Computed values

| Compound | Space group | Case | Functional | Result |
|---|---|---|---|---|
| Fe3O4 | Amm2, #38 | - | r2SCAN meta-GGA | unit-cell parameter a 9.841 Å; b 2.781 Å; cell parameter along the c axis 9.830 Å |
| tetragonal SiS2 | I-42d | W substituting for Si, 1 in 8 | r2SCAN meta-GGA | unit-cell parameter a 5.556 Å; cell parameter along the c axis 8.942 Å; average distance from the impurity site to the 4 nearest atoms 2.249 Å; ΔV/V (per-atom volumes) 3.279 % |
| Cu2HgSiSe2Te2 | C2 | As substituting for Se, 1 in 8 | r2SCAN meta-GGA | unit-cell parameter a 12.76 Å; b 5.948 Å; cell parameter along the c axis 5.926 Å; average distance from the impurity site to the 4 nearest atoms 2.398 Å; ΔV/V (per-atom volumes) -0.186 % |
| LaRu4Cu3O12 | Im-3, #204 | substitutional fluorine on the oxygen site, 1 in 24 | r2SCAN meta-GGA | unit-cell parameter a 7.471 Å; average distance from the impurity site to the 3 nearest atoms 2.085 Å; ΔV/V (per-atom volumes) 0.837 % |